At the DFT (PBE) level, ordered Nb3Al0.5In0.5 in Pm-3, No. 200 (remark: doubtful: the cell and its end members may not have kept one structure) shows an energy of mixing ΔE_mix (reference states: Nb3Al and Nb3In, both in space group Pm-3n) of 1.217 meV/atom.